SrTiO₃ perovskite, (111) film clamped to the lattice of SrMoO3, space group Cc, pseudocubic axes a ≤ b ≤ c by DFT-PBEsol (remark: not checked against measurements; functionals give different space groups; the cell is polar, so this may be a frozen ferroelectric's response; omits the quantum motion that keeps real SrTiO3 non-polar) => formal-charge ionic polarization 19.9 μC cm⁻²
Zr-substituted perovskite SrTiO₃ (1 Zr on Ti sites per 4 formula units), (001) film clamped to the lattice of SrRuO3, space group P1, pseudocubic axes a ≤ b by DFT (LDA) (remark: not checked against measurements; functionals give different space groups; for one orientation of the dopants; the cell is polar, so this may be a frozen ferroelectric's response; omits the quantum motion that keeps real SrTiO3 non-polar; includes local shifts around the defects) => formal-charge ionic polarization 9.2 μC cm⁻²
RP-phase Sr₄Ti₃O₁₀, (001) film at +0.5% biaxial strain, space group Cmce, the ideal Ruddlesden-Popper cell's axes a ≤ b by DFT (LDA) (remark: not checked against measurements; functionals disagree on whether it's polar; its symmetry isn't settled) => formal-charge ionic polarization 0.0 μC cm⁻²
rutile TiO₂ with 1 Ti replaced by Al and 1 interstitial hydrogen in a supercell of 8 formula units, lowest arrangement found, (110) film clamped to the lattice of IrO2, space group P1, the ideal rutile cell's axes a ≤ b by r2SCAN+rVV10 (remark: not checked against measurements; the cell is polar, so this may be a frozen ferroelectric's response; undoped rutile TiO2 comes out much too soft; includes local shifts around the defects) => formal-charge ionic polarization 33.6 μC cm⁻²
perovskite SrTiO₃ with 1 substitutional Mg_Ti and 1 V_O in 4 formula units, lowest arrangement found, stress-free, space group Pm, pseudocubic axes a ≤ b ≤ c by DFT-PBEsol (remark: not checked against measurements; the cell is polar, so this may be a frozen ferroelectric's response; omits the quantum motion that keeps real SrTiO3 non-polar; includes local shifts around the defects) => formal-charge ionic polarization 8.7 μC cm⁻²
rutile TiO2 with 2 Al for Ti and 1 O vacancy in 8 formula units, lowest arrangement found, (110) film clamped to the lattice of RuO2, space group Cm, the ideal rutile cell's axes a ≤ b by DFT (LDA) (remark: not checked against measurements; the cell is polar, so this may be a frozen ferroelectric's response; undoped rutile TiO2 comes out much too soft; includes local shifts around the defects) => formal-charge ionic polarization 17.0 μC cm⁻²
a (110) superlattice of perovskite SrTiO3 and BaTiO3, 3 and 1 cation planes in turn, stress-free, space group Pm, pseudocubic axes a ≤ b by r2SCAN+rVV10 (remark: not checked against measurements; functionals disagree on how polar it is; the cell is polar, so this may be a frozen ferroelectric's response; omits the quantum motion that keeps real SrTiO3 non-polar) => formal-charge ionic polarization 14.5 μC cm⁻²
8-formula-unit anatase TiO₂ cell containing 1 substitutional La_Ti and 1 interstitial Li_i, lowest arrangement found, stress-free, space group P1, the ideal anatase cell's axes a ≤ b by DFT (LDA) (remark: not checked against measurements; the cell is polar, so this may be a frozen ferroelectric's response; includes local shifts around the defects) => formal-charge ionic polarization 12.6 μC cm⁻²
SrTiO₃ perovskite, (110) film at 0% biaxial strain, space group R3c, pseudocubic axes a ≤ b by DFT-PBEsol (remark: not checked against measurements; functionals disagree on how polar it is; the cell is polar, so this may be a frozen ferroelectric's response; its symmetry isn't settled; omits the quantum motion that keeps real SrTiO3 non-polar) => formal-charge ionic polarization 13.5 μC cm⁻²
rutile-based superlattice of TiO₂ and HfO₂ layered parallel to the (001) plane, 1 and 1 cation planes in turn, stress-free, space group Cmm2, the ideal rutile cell's axes a ≤ b by DFT (LDA) (remark: not checked against measurements; the cell is polar, so this may be a frozen ferroelectric's response; undoped rutile TiO2 comes out much too soft) => formal-charge ionic polarization 19.3 μC cm⁻²
SrTiO₃ perovskite, (110) film clamped to the lattice of CaRuO3, space group Imm2, pseudocubic axes a ≤ b by DFT-PBEsol (remark: not checked against measurements; functionals disagree on whether it's polar; the cell is polar, so this may be a frozen ferroelectric's response; omits the quantum motion that keeps real SrTiO3 non-polar) => formal-charge ionic polarization 7.0 μC cm⁻²
Mg-substituted perovskite CaTiO₃ (1 Mg on Ca sites per 8 formula units), stress-free, space group Pm, pseudocubic axes a ≤ b ≤ c by r2SCAN+rVV10 (remark: not checked against measurements; the cell is polar, so this may be a frozen ferroelectric's response; includes local shifts around the defects) => formal-charge ionic polarization 12.5 μC cm⁻²
KNbO₃ perovskite, (001) film at -2% biaxial strain, space group P4mm, pseudocubic axes a ≤ b by r2SCAN+rVV10 (remark: not checked against measurements; the cell is polar, so this may be a frozen ferroelectric's response) => formal-charge ionic polarization 29.4 μC cm⁻²
rutile TiO₂ supercell (8 formula units) containing 1 oxygen vacancy and 2 Ga substituting for Ti, lowest arrangement found, (110) film at +2% biaxial strain, space group P1, the ideal rutile cell's axes a ≤ b by DFT-PBEsol (remark: not checked against measurements; for one orientation of the dopants; the cell is polar, so this may be a frozen ferroelectric's response; undoped rutile TiO2 comes out much too soft; includes local shifts around the defects) => formal-charge ionic polarization 15.1 μC cm⁻²
(111)-oriented SrTiO₃/LaAlO₃ perovskite superlattice, 3 and 1 cation planes in turn, stress-free, space group P1, pseudocubic axes a ≤ b ≤ c by DFT-PBEsol (remark: not checked against measurements; the cell is polar, so this may be a frozen ferroelectric's response; omits the quantum motion that keeps real SrTiO3 non-polar) => formal-charge ionic polarization 5.6 μC cm⁻²
RP-phase Ca₃Ti₂O₇, (001) film at +2% biaxial strain, space group Cmc21, the ideal Ruddlesden-Popper cell's axes a ≤ b by DFT-PBEsol (remark: not checked against measurements; the cell is polar, so this may be a frozen ferroelectric's response) => formal-charge ionic polarization 24.1 μC cm⁻²
rutile TiO2 with 2 Al for Ti and 1 O vacancy in 16 formula units, lowest arrangement found, (100) film at +2% biaxial strain, space group P1, the ideal rutile cell's axes by DFT-PBEsol (remark: not checked against measurements; the rutile cell can't hold a distortion that may lower it; the cell is polar, so this may be a frozen ferroelectric's response; undoped rutile TiO2 comes out much too soft; includes local shifts around the defects) => formal-charge ionic polarization 16.6 μC cm⁻²
BaTiO₃ perovskite, (001) film at +3% biaxial strain, space group Amm2, pseudocubic axes a ≤ b by DFT (LDA) (remark: not checked against measurements; the cell is polar, so this may be a frozen ferroelectric's response) => formal-charge ionic polarization 29.9 μC cm⁻²
Zr-substituted perovskite CaTiO₃ (4 Zr on Ti sites per 8 formula units), one quasi-random cell, stress-free, space group P1, pseudocubic axes a ≤ b ≤ c by DFT-PBEsol (remark: not checked against measurements; the cell is polar, so this may be a frozen ferroelectric's response; includes local shifts around the defects) => formal-charge ionic polarization 8.8 μC cm⁻²
rutile TiO₂ supercell (12 formula units) containing 1 oxygen vacancy and 2 Ga substituting for Ti, lowest arrangement found, stress-free, space group Pmm2, the ideal rutile cell's axes a ≤ b by r2SCAN+rVV10 (remark: not checked against measurements; the cell is polar, so this may be a frozen ferroelectric's response; undoped rutile TiO2 comes out much too soft; includes local shifts around the defects) => formal-charge ionic polarization 2.5 μC cm⁻²
perovskite CaTiO3 with 1 Ga for Ti and 1 F for O in 8 formula units, lowest arrangement found, stress-free, space group P1, pseudocubic axes a ≤ b ≤ c by r2SCAN+rVV10 (remark: not checked against measurements; functionals disagree on how polar it is; the cell is polar, so this may be a frozen ferroelectric's response; includes local shifts around the defects) => formal-charge ionic polarization 5.7 μC cm⁻²
rutile TiO2 with 2 Al for Ti and 1 O vacancy in 16 formula units, lowest arrangement found, (110) film clamped to the lattice of IrO2, space group Cm, the ideal rutile cell's axes a ≤ b by DFT-PBEsol (remark: not checked against measurements; the rutile cell can't hold a distortion that may lower it; for one orientation of the dopants; the cell is polar, so this may be a frozen ferroelectric's response; undoped rutile TiO2 comes out much too soft; includes local shifts around the defects) => formal-charge ionic polarization 31.6 μC cm⁻²
(001)-oriented SrTiO₃/BaTiO₃ perovskite superlattice, 2 and 2 cation planes in turn, stress-free, space group Cm, pseudocubic axes a ≤ b by r2SCAN+rVV10 (remark: not checked against measurements; the cell is polar, so this may be a frozen ferroelectric's response; omits the quantum motion that keeps real SrTiO3 non-polar) => formal-charge ionic polarization 18.7 μC cm⁻²
RP-phase Sr₅Ti₄O₁₃, (001) film clamped to the lattice of SrRuO3, space group Ccc2, the ideal Ruddlesden-Popper cell's axes a ≤ b by r2SCAN+rVV10 (remark: not checked against measurements; functionals disagree on whether it's polar; the cell is polar, so this may be a frozen ferroelectric's response; its symmetry isn't settled) => formal-charge ionic polarization 3.3 μC cm⁻²
Ca-substituted perovskite SrTiO₃ (2 Ca on Sr sites per 8 formula units), one quasi-random cell, stress-free, space group Pmm2, pseudocubic axes a ≤ b ≤ c by DFT (LDA) (remark: not checked against measurements; the perovskite cell's tilts and polarity may come from its cation order; the cell is polar, so this may be a frozen ferroelectric's response; omits the quantum motion that keeps real SrTiO3 non-polar; includes local shifts around the defects) => formal-charge ionic polarization 13.2 μC cm⁻²
rutile TiO₂ supercell (12 formula units) containing 1 oxygen vacancy and 1 Be substituting for Ti, lowest arrangement found, stress-free, space group P1, the ideal rutile cell's axes a ≤ b by r2SCAN+rVV10 (remark: not checked against measurements; the cell is polar, so this may be a frozen ferroelectric's response; undoped rutile TiO2 comes out much too soft; includes local shifts around the defects) => formal-charge ionic polarization 12.9 μC cm⁻²
(Nb, N) co-substituted perovskite SrTiO₃ (1 Nb on Ti sites and 1 N on O sites per 4 formula units), lowest arrangement found, stress-free, space group P4, pseudocubic axes a ≤ b ≤ c by DFT (LDA) (remark: not checked against measurements; functionals disagree on whether it's polar; the cell is polar, so this may be a frozen ferroelectric's response; omits the quantum motion that keeps real SrTiO3 non-polar; includes local shifts around the defects) => formal-charge ionic polarization 15.4 μC cm⁻²
rutile TiO2 with 2 Bi for Ti and 1 O vacancy in 12 formula units, lowest arrangement found, stress-free, space group P1, the ideal rutile cell's axes a ≤ b by DFT (LDA) (remark: not checked against measurements; the rutile cell is partly reconstructed; the rutile cell can't hold a distortion that may lower it; functionals disagree on whether it's polar; the cell is polar, so this may be a frozen ferroelectric's response; undoped rutile TiO2 comes out much too soft; includes local shifts around the defects) => formal-charge ionic polarization 19.5 μC cm⁻²
RP-phase Sr₂TiO₄ co-doped with 2 K at the Sr site and 2 Ta at the Ti site per 4 f.u., lowest arrangement found, stress-free, space group Cm, the ideal Ruddlesden-Popper cell's axes a ≤ b by DFT-PBEsol (remark: not checked against measurements; functionals disagree on whether it's polar; the cell is polar, so this may be a frozen ferroelectric's response; its symmetry isn't settled; includes local shifts around the defects) => formal-charge ionic polarization 4.7 μC cm⁻²
Ta-doped rutile TiO₂ (4 Ta on Ti sites and 1 Ti vacancy per 16 formula units), lowest arrangement found, stress-free, space group F222, the ideal rutile cell's axes a ≤ b by r2SCAN+rVV10 (remark: not checked against measurements; the rutile cell can't hold a distortion that may lower it; functionals disagree on whether it's polar; undoped rutile TiO2 comes out much too soft; includes local shifts around the defects) => formal-charge ionic polarization 0.0 μC cm⁻²
rutile TiO₂ supercell (8 formula units) containing 1 oxygen vacancy and 1 Pb substituting for Ti, lowest arrangement found, stress-free, space group Cm, the ideal rutile cell's axes a ≤ b by DFT (LDA) (remark: not checked against measurements; the rutile cell is partly reconstructed; the cell is polar, so this may be a frozen ferroelectric's response; undoped rutile TiO2 comes out much too soft; includes local shifts around the defects) => formal-charge ionic polarization 26.5 μC cm⁻²
(111)-oriented SrTiO₃/LaScO₃ perovskite superlattice, 2 and 2 cation planes in turn, stress-free, space group P1, pseudocubic axes a ≤ b ≤ c by DFT (LDA) (remark: not checked against measurements; the cell is polar, so this may be a frozen ferroelectric's response; omits the quantum motion that keeps real SrTiO3 non-polar) => formal-charge ionic polarization 4.7 μC cm⁻²